Calculated properties

1. Ag2Cd2Cs2SeTe3 in C2: GGA-PBEsol calculated E_gap 0.9 eV
2. Pb2TeI2 in R-3m: HSE06 hybrid DFT calculated E_gap 2.0 eV
3. rhombohedral perovskite GaLaO3, +1.2% uniaxial strain along [1-100]: B1WC calculated E_gap 5.1 eV; vs observed: unstrained GaLaO3 (orthorhombic perovskite, Pnma): band gap 4.4 eV
4. hexagonal SZn: HISS calculated E_gap 4.0 eV; vs observed: band gap 3.91 eV (2H, 2 K, gap at Gamma)
5. ordered MgSe0.5Te0.5 in P3m1, at 4.5 GPa: HSE06 hybrid DFT calculated E_gap 2.9 eV
6. MoN2Ti3 in Imma: r2SCAN meta-GGA calculated E_gap 0.0 eV
7. AuCa2N in R-3m: DFT-LDA calculated E_gap 0.5 eV
8. hR24-B3W: vdW-DF calculated E_gap 0.0 eV
9. SrP3 in C2/m: sX-LDA calculated E_gap 0.7 eV
10. LiCuGa2Se4 in I-42m: DD-r²SCANH calculated E_gap 1.8 eV
11. B4Ca2Co4NO in Cmmm, -2.4% uniaxial strain along [100]: DFT-LDA calculated E_gap 0.0 eV
12. GaRhRuZr in F-43m, +1.12% shear strain between [110] and [001]: HSE06 hybrid DFT calculated E_gap 0.0 eV
13. CdSe in R3m, on the lattice of CdS: r²SCAN+SOC calculated E_gap 1.3 eV; vs observed: unstrained CdSe (phase not stated): band gap 1.74 eV (direct, approximate)
14. Mg2Pd3Sn in P-3m1: r²SCAN-L calculated E_gap 0.0 eV
15. Al3RuSc3Sn2 in P-62m: optB88-vdW calculated E_gap 0.0 eV
16. B2PbSe4 in I422: HSE06 hybrid DFT calculated E_gap 2.6 eV